Computed values

## tetragonal Nb-Al compound Nb3Al2 [P4/mbm, tetragonal]
HSE results
remark: doubtful: it includes the strain energy of another functional's geometry
formation enthalpy: -0.38 eV/atom

## TiIr2Al [Fm-3m]
GGA-PBEsol results
formation enthalpy: -0.89 eV/atom

## orthorhombic AsIrLaPRu [C2221, orthorhombic]
LDA results
remark: doubtful: it includes the strain energy of another functional's geometry
formation enthalpy: -0.90 eV/atom

## Rh3Cu7 [Cm]
HSE results
remark: doubtful: it includes the strain energy of another functional's geometry
formation enthalpy: 0.04 eV/atom

## tetragonal Rh-Cu-Al compound Rh3CuAl4 [P4/mmm, tetragonal]
MS1 results
formation enthalpy: -0.99 eV/atom

## TaNb3N4 [C2/m]
rev-vdW-DF2 results
remark: doubtful: it includes the strain energy of another functional's geometry
formation enthalpy: -1.32 eV/atom

## monoclinic Ta-Mo-W-Al compound TaMo2W3Al2 [C2, monoclinic]
GGA-PBEsol results
formation enthalpy: -0.16 eV/atom

## K2Se5 [C2/m]
RPA@r2SCAN results
formation enthalpy: -0.66 eV/atom

## trigonal HfS2Se2Sn [P-3m1, trigonal]
r2SCAN-L results
remark: doubtful: it includes the strain energy of another functional's geometry
formation enthalpy: -0.99 eV/atom

## Be2CdZn2Se5 [I-4m2]
LAK results
remark: doubtful: it includes the strain energy of another functional's geometry
formation enthalpy: -0.81 eV/atom

## orthorhombic InO3Sb [Pnma, orthorhombic]
PBEsol+D3 results
formation enthalpy: -1.42 eV/atom

## hexagonal scandium vanadium boride (ScV2B6) [P6/mmm, hexagonal], P6/mmm site ordering, fraction of unlike pairs = 42%
RPA@r2SCAN results
formation enthalpy: -0.80 eV/atom

## orthorhombic Ba-Ag compound BaAg2 [Cmmm, orthorhombic]
r2SCAN+rVV10 results
formation enthalpy: -0.26 eV/atom

## monoclinic lithium manganese iodide (LiMnI4) [P2/m, monoclinic]
r²SCAN results
remark: doubtful: it includes the strain energy of another functional's geometry
formation enthalpy: -0.99 eV/atom

## CAsF5N2OS2 [P21/c]
rVV10 results
formation enthalpy: -1.13 eV/atom

## cubic Mo-Cr-Mn compound Mo2CrMn [Fm-3m, cubic]
GGA-PBEsol results
formation enthalpy: 0.09 eV/atom

## orthorhombic silver selenide (Ag2Se3) [Immm, orthorhombic]
MACE-MPA-0 (machine-learned potential) results
formation enthalpy: 0.06 eV/atom

## tetragonal Ir-Ni-Cu compound Ir3Ni2Cu [P4mm, tetragonal]
GGA-PBEsol results
formation enthalpy: 0.11 eV/atom

## orthorhombic Sc-In compound Sc5In3 [Cmmm, orthorhombic]
LDA results
remark: doubtful: it includes the strain energy of another functional's geometry
formation enthalpy: -0.41 eV/atom

## trigonal Pt-Au-In-Bi compound PtAu2InBi [P3m1, trigonal]
MACE-MPA-0 (machine-learned potential) results
formation enthalpy: -0.02 eV/atom

## CaSn2Te3 [Immm]
MACE-MPA-0 (machine-learned potential) results
formation enthalpy: -0.74 eV/atom

## Sc3Hf2N4 [R-3m]
GGA-PBEsol results
formation enthalpy: -1.83 eV/atom

## hexagonal Nd-Zn-Al compound NdZnAl [P-62m, hexagonal]
PET-OMat-S (machine-learned potential) results
formation enthalpy: -0.40 eV/atom

## rhombohedral palladium sulfide (Pd2S3) [R-3, rhombohedral]
MS-PBEl results
formation enthalpy: -0.13 eV/atom